Computed values

With rev-vdW-DF2, we obtain for an antiparallel bilayer of Sb2Te3 in AbCaB BaCbA stacking (sites lettered from the bottom, anions in capitals) (remark: not checked against measurements; sensitive to the choice of valence shells) an energy relative to AbCaB CbAcB stacking of 155.96 meV per unit cell and an interlayer distance between facing atomic planes of 3.856 Å.